First-principles data

- α-cristobalite SiO₂(101) at a single-silanol coverage of 4.9 groups/nm², etch step (*O)SiF3 + HCOOH(g) → *OH + SiF3(OCHO)(g) (HCOOH breaking the last Si-O back bond; once the site has reacted with 2 HF), simulation cell of 1.63 nm²: HSE06-D3(BJ)//r²SCAN+rVV10 with a ωB97M-V cluster correction (remark: r2SCAN+rVV10 missed its lab check on barriers; a higher saddle may lie on the way; the saddle covers only a later part of the step; the saddle may be that of another motion) activation barrier relative to the adsorbed reactants 1.06 eV, TS energy relative to isolated reactants 0.35 eV, overall reaction barrier, taken as the greatest climb from any state to a later one on the energy profile including desorption 1.30 eV
- AlSb, Cuᵢ, net charge +1 per defect, number density 1 x 10^20/cm^3, scattering by free charge carriers excluded: r²SCAN + T-matrix and Boltzmann transport (remark: this method missed its lab check on dopants that give free carriers; the defect's scattering is probably a little low) mean inverse phonon lifetime at 0.5 THz from defect-induced force-constant changes alone 0.0094 ns⁻¹, mean inverse phonon lifetime at 1 THz from defect-induced force-constant changes alone 0.25 ns⁻¹, mean inverse phonon lifetime at 1.5 THz from defect-induced force-constant changes alone 6.1 ns⁻¹, mean inverse phonon lifetime at 2 THz from defect-induced force-constant changes alone 25 ns⁻¹, mean inverse phonon lifetime at 3 THz from defect-induced force-constant changes alone 34 ns⁻¹